Compound & Symmetry & System & Functional & Remark & Result \\
\hline
orthorhombic MgCa$_4$Si$_2$N$_6$ & Fddd, No. 70 & electron transport & r2SCAN with spin–orbit coupling & - & S (300 K, doping 1e+21 cm⁻³) -59 uV/K \\
trigonal SiAs$_4$Te$_7$ & P$\bar{3}$m1, No. 164 & electron transport & HSE06 with spin–orbit coupling & - & S (300 K, doping 1e+18 cm⁻³) -255 uV/K; S (300 K, doping 1e+19 cm⁻³) -206 uV/K; S (300 K, doping 1e+20 cm⁻³) -113 uV/K; S (300 K, doping 1e+21 cm⁻³) -44 uV/K \\
CdC7H2O6·3H2O & P1 & holes & HSE06 with spin–orbit coupling & - & S (300 K, doping 1e+18 cm⁻³) 675 uV/K; S (300 K, doping 1e+19 cm⁻³) 477 uV/K; S (300 K, doping 1e+20 cm⁻³) 282 uV/K; S (300 K, doping 1e+21 cm⁻³) 108 uV/K \\
triclinic Ba$_2$B$_{10}$O$_{17}$ & P$\bar{1}$, No. 2 & electron transport & r2SCAN with spin–orbit coupling & - & S (300 K, doping 1e+21 cm⁻³) -59 uV/K \\
SmCuO2 & R-3m & holes & HSE & - & S (300 K, doping 1e+18 cm⁻³) 760 uV/K; S (300 K, doping 1e+19 cm⁻³) 561 uV/K; S (300 K, doping 1e+20 cm⁻³) 363 uV/K; S (300 K, doping 1e+21 cm⁻³) 170 uV/K \\
rhombohedral AlFe$_4$VSi$_2$ & R$\bar{3}$m, No. 166 & electron transport & HSE06 with spin–orbit coupling & - & S (300 K, doping 1e+18 cm⁻³) -697 uV/K; S (300 K, doping 1e+19 cm⁻³) -499 uV/K; S (300 K, doping 1e+20 cm⁻³) -306 uV/K; S (300 K, doping 1e+21 cm⁻³) -148 uV/K \\
trigonal NiKIO$_6$ & P312, No. 149 & mobile holes (h⁺) & HSE06 with spin–orbit coupling & The holes are so heavy that they may hop rather than move in bands, which the calculation assumes & S (300 K, doping 1e+18 cm⁻³) 828 uV/K; S (300 K, doping 1e+19 cm⁻³) 630 uV/K; S (300 K, doping 1e+20 cm⁻³) 433 uV/K; S (300 K, doping 1e+21 cm⁻³) 243 uV/K \\
Cs2Zn3S4 & Ibam & electrons & HSE06 with spin–orbit coupling & - & S (300 K, doping 1e+20 cm⁻³) -71 uV/K \\
monoclinic SnBa$_3$P$_3$ & P2$_1$/c, No. 14 & mobile holes (h⁺) & HSE06 with spin–orbit coupling & - & S (300 K, doping 1e+21 cm⁻³) 26 uV/K \\
Bi2Ge3S6 & C2/m & holes & HSE06 with spin–orbit coupling & - & S (300 K, doping 1e+21 cm⁻³) 23 uV/K \\
LaGaOSe2 & Pca21 & electrons & r2SCAN with spin–orbit coupling & - & S (300 K, doping 1e+21 cm⁻³) -29 uV/K \\
monoclinic AlCaH$_5$ & P2$_1$/c, No. 14 & electron transport & r2SCAN with spin–orbit coupling & - & S (300 K, doping 1e+21 cm⁻³) -17 uV/K \\
monoclinic BiSb$_3$Te$_6$ & Cm, No. 8 & mobile holes (h⁺) & r2SCAN with spin–orbit coupling & The undoped crystal's own electrons and holes change the coefficient by 10 μV/K or more up to 10¹⁸ per cm³ at 300 K, up to 10¹⁹ at 600 K and up to 10²⁰ at 900 K, and the second set's often at heavier doping and lower temperature too. Those values hang on the gap, and on giving electrons and holes the same relaxation time. r2SCAN usually makes a gap too narrow. HSE06 gives these bands a gap of 0.12 eV & S (300 K, doping 1e+21 cm⁻³) 27 uV/K \\
NaGaCl4 & P212121 & electrons & r2SCAN with spin–orbit coupling & - & S (300 K, doping 1e+21 cm⁻³) -12 uV/K \\
monoclinic TaZrBa$_2$S$_6$ & P2$_1$/c, No. 14 & mobile holes (h⁺) & HSE06 with spin–orbit coupling & - & S (300 K, doping 1e+20 cm⁻³) -9 uV/K \\
In4Se3 & Pnnm & holes & HSE06 with spin–orbit coupling & - & S (300 K, doping 1e+21 cm⁻³) 8 uV/K \\